Crystal; Symmetry; Method; Remark; ΔE_mix vs. Cm BeMg₃Te₄ and Cm BeMg₃S₄ [meV/atom]
BeMg3Te2S2; Cm; r2SCAN+D3(BJ)-ATM; doubtful: it includes the strain energy of another functional's geometry; 66.28